First-principles data

According to r²SCAN+rVV10, the etch step (*Ge)(*Si)GeF2 + HF(g) + H2O(g) → (*Ge)GeF3 + *SiH + H2O(g) (HF breaking the Ge-Si back bond, with H2O as the proton's relay; once the site has reacted with 1 HF) on Si0.5Ge0.5(100)-(2×1), with one H on each dimer atom (at the Ge that starts bonded to F at 1.75, F at 1.77, Si at 2.39 and Ge at 2.43 Å, whose 2.39 Å bond breaks, 1.22 nm² cell) (remark: this method missed its lab check on barriers; a lower path may exist; one random arrangement of the alloy) has an activation energy Ea with respect to the adsorbed reactant state of 1.85 eV, a TS energy relative to isolated reactants of 0.79 eV and a reverse activation energy relative to the adsorbed products of 1.35 eV. According to RPBE//r²SCAN+rVV10, the etch step *ReF4 + *F → ReF5(g) (the Re is an adatom, and takes F from the terrace) on Re(0001) with its terrace covered by 3.8 F per nm² (lateral cell area of 1.05 nm²) (remark: not checked against measurements) has a reaction barrier of 1.16 eV and a reverse activation energy from the adsorbed products of -0.05 eV. At the rev-vdW-DF2//r²SCAN+rVV10 level, the reaction O-H* + O-Ti(OMe)3* → (O)2Ti(OMe)2* + MeOH (later ligand exchange; following O-H* + Ti(OMe)4 → O-Ti(OMe)3* + MeOH; the grafted Ti is bonded to one O and one OH of the surface) on hydroxylated anatase TiO2(001), with 4.7 terminal OH per nm² (1.28 nm² cell) (remark: r2SCAN+rVV10 missed its lab check on barriers; may be largely strain) shows an energy barrier of 0.70 eV and a reverse activation energy from the adsorbed products of 0.03 eV. At the r²SCAN+rVV10 level, the reaction Si-O + H2S → Si-SH + H-O of one molecule with one Si-O bond in amorphous La2Si2O7 (at one 1.61 Å bond picked for a low transition state, with the attacked Si bonded to 4 O, and the leaving O to 1 Si and 2 La at angles of 99° and 109° to the bond) (remark: barely checked against measurements; a learned potential made the glass; other bonds change too; probably about 0.2 eV too low, to judge by coupled cluster on molecules; the search is unsure in glasses with a metal; includes the molecule's move from another atom, where it may react more easily; the attacked bond doesn't fully break) shows an ETS − E(lowest state of the molecule beside the bond) of 0.50 eV. According to RPBE//r²SCAN+rVV10, the etch step (*N)2(*NH)Si(NH2) + HF(g) + H2O(g) → (*N)(*NH)SiF(NH2) + *NH + H2O(g) (HF breaking the Si-N back bond (to *N), with H2O as the proton's relay) on beta-Si3N4 (0001) surface bearing 6.0 NH2 and 6.0 NH per nm² (lateral cell area of 1.50 nm²) (remark: r2SCAN+rVV10 missed its lab check on barriers) has an energy barrier from the adsorbed state of 2.42 eV, a transition state energy with respect to the separated reactants of 1.75 eV and a reverse activation energy from the adsorbed products of 0.59 eV. At the HSE06-D3(BJ)//r²SCAN+rVV10 with a ωB97M-V cluster correction level, the etch step (*Ge)2GeF2 + HF(g) + NH3(g) → (*Ge)GeF3 + *GeH + NH3(g) (HF breaking the Ge-Ge back bond, with NH3 as the proton's relay; once the site has reacted with 1 HF) on H-Ge(100) surface (2×1, 1 H on each dimer atom) (periodic slab with a lateral area of 1.28 nm²) (remark: r2SCAN+rVV10 missed its lab check on barriers) shows an activation energy Ea with respect to the adsorbed reactant state of 1.58 eV, a TS energy relative to isolated reactants of 0.52 eV and a reverse activation energy relative to the adsorbed products of 0.90 eV. At the ωB97M-V//r²SCAN+rVV10 level, the reaction SiH2(g) + CH3* → CH2(SiH3)* (insertion in a surface bond) at a surface Si atom on otherwise H-covered 2×1 surface of 3C-SiC(001) (with an H-terminated Si neighbour, 1.52 nm² supercell) (remark: not checked against measurements) shows an energy barrier measured from the adsorbed state of 0.88 eV and an activation energy for the back reaction of 3.14 eV. At the HSE06-D3(BJ)//r²SCAN+rVV10 level, the ligand transfer F* + BBr3 → Br* + BFBr2, which hands Br to a top Zn atom (originally bonded to 5 F) on (110) surface of ZnF2 (lateral cell area of 1.65 nm²) (remark: r2SCAN+rVV10 missed its lab check on barriers; a higher saddle may lie on the way; a lower path may exist) shows an energy barrier from the adsorbed state of 0.41 eV, a transition state energy with respect to the separated reactants of -1.14 eV and a reverse activation energy from the adsorbed products of 0.11 eV. According to HSE06-D3(BJ)//r²SCAN+rVV10, the etch step (*O)2SiF2 + HF(g) + HF(g) → (*O)SiF3 + *OH + HF(g) (HF breaking the Si-O back bond, with a second HF as the proton's relay; once the site has reacted with 1 HF) on α-cristobalite SiO2(101) with 4.9 × 10¹⁴ NH2 cm⁻² (periodic slab with a lateral area of 1.63 nm²) (remark: r2SCAN+rVV10 missed its lab check on barriers; a higher saddle may lie on the way; the surface is metastable, as it has a lower form) has an activation energy Ea with respect to the adsorbed reactant state of 1.49 eV, a TS energy relative to isolated reactants of 0.23 eV and a reverse activation energy relative to the adsorbed products of 0.84 eV. According to rev-vdW-DF2//r²SCAN+rVV10, the reaction CoCp(CO)2 → Co(C5H5)(CO)* + CO* (dissociative adsorption) on uncovered Cu(111) surface (0.88 nm² slab cell) (remark: r2SCAN+rVV10 missed its lab check on barriers; a structure isn't fully relaxed) has an energy barrier measured from the adsorbed state of 0.29 eV, an ETS relative to separated reactants of -0.60 eV, an activation energy for the back reaction of 0.46 eV and an effective energy barrier (largest climb from any state to any later state on the path) of 0.29 eV. At the PBE0-D3(BJ) on r²SCAN+rVV10 geometries level, the reaction Te-O + NH3 → Te-NH2 + H-O of one molecule with one Te-O bond in TeO2 with an amorphous structure (at a typical Te–O–Te linkage of 123°, breaking bond 1.99 Å, target Te bonded to 4 O, leaving O to 2 Te) (remark: barely checked against measurements; a learned potential made the glass; other bonds change too; probably about 0.2 eV too low, to judge by coupled cluster on molecules; includes the molecule's move from another atom, where it may react more easily; the attacked bond doesn't fully break) shows an ETS − E(lowest state of the molecule beside the bond) of 1.55 eV. According to PBE0-D3(BJ) on r²SCAN+rVV10 geometries, the reaction Sn-O + HF → Sn-F + H-O of one molecule with one Sn-O bond in ZnSnO3 with an amorphous structure (at the bond with the most stable TS found) (remark: barely checked against measurements; a learned potential made the glass; probably about 0.2 eV too low, to judge by coupled cluster on molecules; the search is unsure in glasses with a metal; the molecule may have easier ways to react; the attacked bond doesn't fully break) has an ETS − E(lowest state of the molecule beside the bond) of 0.30 eV. At the r²SCAN+rVV10 level, the reaction O-H* + O-SiH(NMe2)2* → (O)2SiH(NMe2)* + HNMe2 (later ligand exchange; following O-H* + SiH(NMe2)3 → O-SiH(NMe2)2* + HNMe2; the grafted Si is bonded to one O of the surface) on hydroxylated monoclinic HfO2(001) surface bearing 7.6 bridging OH per nm² (periodic cell with a 1.06 nm² cross section) (remark: this method missed its lab check on barriers; a higher saddle may lie on the way; a lower path may exist) shows an energy barrier of 0.86 eV. At the RPBE//r²SCAN+rVV10 level, the reaction SiMe3* → SiMe2* + Me* (further dissociation; following SiMe3(NMe2) → SiMe3* + NMe2*; the grafted Si is bonded to one Rh of the surface) on bare Rh(111) (0.99 nm² cell) (remark: not checked against measurements; its electronic state is in doubt; r2SCAN+rVV10's magnetism here may be an artefact) shows an energy barrier of 0.35 eV and an activation energy for the back reaction of 0.13 eV. According to rev-vdW-DF2//r²SCAN+rVV10, the reaction GeH4(g) → GeH3* + H* (dissociative adsorption) at the two atoms of one dimer (bare As and bare As) on GaAs (001) (clean, c(4x4) beta reconstruction) (dimer at the centre of its block, simulation cell of 1.28 nm²) (remark: r2SCAN+rVV10 missed its lab check on barriers) has an energy barrier measured from the adsorbed state of 1.59 eV, an ETS relative to separated reactants of 1.37 eV and an effective energy barrier (largest climb from any state to any later state on the path) of 1.59 eV. According to RPBE//r²SCAN+rVV10, the reaction Si-H* + Ge2H6 → Si-GeH3* + GeH4 (ligand exchange on a hydrogen-ended surface; GeH3 = germyl) on Si(100)-(2×1), with one H on each dimer atom (1.18 nm² cell) (remark: not checked against measurements) has a reaction barrier with respect to the adsorbed initial state of 2.24 eV, a TS energy relative to isolated reactants of 2.62 eV, a reverse activation energy relative to the adsorbed products of 1.16 eV and an overall energy barrier including desorption (largest rise from any state to a subsequent one) of 2.62 eV. According to HSE06-D3(BJ)//r²SCAN+rVV10, the reaction SiH3* → SiH2* + H* (further dissociation; following SiH3(NiPr2) → SiH3* + NiPr2*; the grafted Si is bonded to one O of the surface) on uncovered (10-10) face of ZnO in the wurtzite structure (1.34 nm² slab cell) (remark: not checked against measurements) has an energy barrier of 0.09 eV and an activation energy for the back reaction of 0.63 eV. At the HSE06-D3(BJ)//r²SCAN+rVV10 level, the ligand transfer F* + Al(C2H5)3 → C2H5* + AlF(C2H5)2, which hands C2H5 to a top Li atom (originally bonded to 5 F) on (100) surface of LiF (lateral cell area of 1.18 nm²) (remark: r2SCAN+rVV10 missed its lab check on barriers; a higher saddle may lie on the way; a lower path may exist; the saddle covers only part of the step) shows an energy barrier from the adsorbed state of 2.39 eV, a transition state energy with respect to the separated reactants of 0.88 eV, a reverse activation energy from an intermediate of 1.42 eV and an overall barrier including desorption (largest rise from any state to a later one) of 3.01 eV. At the rev-vdW-DF2//r²SCAN+rVV10 level, the reaction O-In(NMe2)2* + H2O → O-In(NMe2)(OH)* + HNMe2 (co-reactant's ligand exchange; following O-H* + In(NMe2)3 → O-In(NMe2)2* + HNMe2; the grafted In is bonded to one O and two OH of the surface) on hydroxylated β-Ga2O3(010), with 5.8 terminal OH and 5.8 bridging OH per nm² (1.37 nm² cell) (remark: r2SCAN+rVV10 missed its lab check on barriers; a barrierless path may exist; a higher saddle may lie on the way; the saddle covers only a later part of the step) shows a ΔE‡ (from the start of the path) of 0.03 eV and an ETS relative to separated reactants of -1.06 eV. At the rev-vdW-DF2//r²SCAN+rVV10 level, the etch step (*F)(*S)(*SH)ZnF → the surface without it + ZnF2(g) (ZnF2 leaving; once the site has reacted with 2 HF) on bare ZnS(110) (zinc-blende phase) (lateral cell area of 1.22 nm²) (remark: not checked against measurements; no saddle was found) shows a reaction barrier of 1.23 eV. According to ωB97M-V//r²SCAN+rVV10, the reaction N-H* + AlHMe2 → N-AlMe2* + H2 (first ligand exchange) on AlN(10-10) with Al-NH2 and N-H surface groups, one on each top Al and N atom (0.93 nm² slab cell) (remark: r2SCAN+rVV10 missed its lab check on barriers) has an energy barrier measured from the adsorbed state of 0.99 eV, an ETS relative to separated reactants of -0.71 eV and a reverse activation energy, taken as the largest rise from a minimum to a saddle point of 0.24 eV. According to rev-vdW-DF2//r²SCAN+rVV10, the etch step CH3F(g) → CH3 (on 1 Sb) + F (on 1 Ga) (CH3F breaking its C-F bond) on bare GaSb(110) (1.58 nm² cell) (remark: not checked against measurements) has an activation energy Ea with respect to the adsorbed reactant state of 0.56 eV, a TS energy relative to isolated reactants of 0.26 eV, an energy barrier for the reverse reaction of 1.51 eV and an overall reaction barrier, taken as the greatest climb from any state to one after it of 0.56 eV. At the rev-vdW-DF2//r²SCAN+rVV10 level, the ligand transfer F* + GaCl3 → Cl* + GaFCl2, which hands Cl to a top In atom (originally bonded to 3 O and 3 F) on fluorinated (111) facet of bixbyite In2O3 carrying 3.4 F per square nanometre (lateral cell area of 1.78 nm²) (remark: r2SCAN+rVV10 missed its lab check on barriers; a higher saddle may lie on the way; the reagent may bind far more strongly at the surface's O) shows an energy barrier from the adsorbed state of 1.32 eV. At the r²SCAN+rVV10 level, the reaction GaCl3(g) → GaCl2* + Cl* (dissociative adsorption; GaCl2 goes to the In atom and Cl to the N atom) at two top atoms that face each other across a trough (bare In and bare N) on clean InN(10-10) (1.61 nm² cell) (remark: this method missed its lab check on barriers; a carrier lies partly on the slab's underside) shows an energy barrier measured from the adsorbed state of 2.47 eV, an ETS relative to separated reactants of -1.14 eV and an activation energy for the back reaction of 0.07 eV. According to HSE06-D3(BJ)//r²SCAN+rVV10, the ligand transfer F* + SiCl(CH3)3 → Cl* + SiF(CH3)3, which hands Cl to a top Al atom (originally bonded to 2 O and 2 F) on α-Al2O3(0001) slab with a fluorinated surface holding 10.2 F per nm² (lateral cell area of 1.37 nm²) (remark: r2SCAN+rVV10 missed its lab check on barriers; the starting site has a lower form) has an energy barrier from the adsorbed state of 0.51 eV, a transition state energy with respect to the separated reactants of -0.36 eV and a reverse activation energy from the adsorbed products of 0.74 eV. According to HSE06-D3(BJ)//r²SCAN+rVV10, the etch step ClF3(g) → ClF2 (on 1 O) + F (on 1 Zr) (ClF3 breaking its Cl-F bond) on ZrO2(-111) (monoclinic, clean surface) (periodic slab with a lateral area of 1.33 nm²) (remark: not checked against measurements; a barrierless path may exist; other bonds change too) has an E_act (measured from the beginning of the reaction pathway) of 0.07 eV, a TS energy relative to isolated reactants of -1.28 eV, an energy barrier for the reverse reaction of 0.18 eV and an overall reaction barrier, taken as the greatest climb from any state to one after it of 0.10 eV. According to r²SCAN+rVV10, the ligand transfer F* + In(CH3)3 → CH3* + InF(CH3)2, which hands CH3 to a top Al atom (originally bonded to 4 F and 2 O) on amorphous-state AlOF (lateral cell area of 1.39 nm²) (remark: this method missed its lab check on barriers; a lower path may exist; no saddle was found; one site of one small amorphous model; the barrier may be largely the molecule's release from another site; the starting site has a lower form) has an energy barrier from the adsorbed state of 2.54 eV. At the rev-vdW-DF2//r²SCAN+rVV10 level, the reaction SiH2Cl2(g) → SiHCl2* + H* (dissociative adsorption; SiHCl2 goes to the Ge atom and H to the Ga atom) at the two atoms of one dimer (bare Ge and bare Ga) on clean Ge(001)-2×1 (2.56 nm² cell) (remark: r2SCAN+rVV10 missed its lab check on barriers; a lower path may exist) shows an energy barrier measured from the adsorbed state of 0.80 eV, an ETS relative to separated reactants of 0.32 eV, an activation energy for the back reaction of 1.20 eV and an effective energy barrier (largest climb from any state to any later state on the path) of 0.80 eV. At the r²SCAN+rVV10 level, the etch step CHF3(g) → CHF2 (on 1 O and 1 Ru) + F (on 1 Ru) (CHF3 breaking its C-F bond) on adsorbate-free RuO2(110) (lateral cell area of 1.18 nm²) (remark: not checked against measurements; r2SCAN+rVV10's magnetism here may be an artefact) shows an energy barrier from the adsorbed state of 1.65 eV, a transition state energy with respect to the separated reactants of 0.84 eV, an energy barrier for the back reaction of 2.93 eV and an overall activation barrier (maximum energy increase from any state to a subsequent one) of 1.65 eV. At the rev-vdW-DF2//r²SCAN+rVV10 level, the reaction GaCl3(g) → GaCl2* + Cl* (dissociative adsorption; GaCl2 goes to the P atom and Cl to the In atom) at two bonded surface atoms (bare In and bare P) on (111)A-oriented InP with a clean 2×2 surface (1.80 nm² slab cell) (remark: r2SCAN+rVV10 missed its lab check on barriers) shows an energy barrier measured from the adsorbed state of 0.11 eV and an ETS relative to separated reactants of -1.76 eV. At the RPBE//r²SCAN+rVV10 level, the etch step *Ga + *NH + HF(g) + HF(g) → *Ga-F + *NH-H + HF(g) (HF splitting its H-F bond over Ga and NH, with a second HF as the proton's relay) on GaN(10-10) with all top-layer Ga and N atoms singly terminated by NH2 and H, respectively (periodic slab with a lateral area of 0.99 nm²) (remark: not checked against measurements; a higher saddle may lie on the way; other bonds change too; the products lie above the transition state; the saddle covers only a later part of the step; the saddle may be that of another motion) shows an E_act (measured from the beginning of the reaction pathway) of 0.02 eV, a TS energy relative to isolated reactants of -1.35 eV and an overall energy barrier (largest increase from any state to a subsequent one, including desorption) of 1.65 eV. According to rev-vdW-DF2//r²SCAN+rVV10, the etch step *GaBr2 + Br2(g) → *GaBr2-Br + Br (on 1 P), where Br is shared with Ga (Br2 splitting its Br-Br bond; once the site has reacted with 2 Br2) on adsorbate-free GaP(110) (periodic slab with a lateral area of 1.25 nm²) (remark: not checked against measurements; a barrierless path may exist; a higher saddle may lie on the way; a lower path may exist; the molecule first splits at other atoms; the saddle covers only a later part of the step) has an E_act (measured from the beginning of the reaction pathway) of 0.19 eV and a TS energy relative to isolated reactants of -2.62 eV.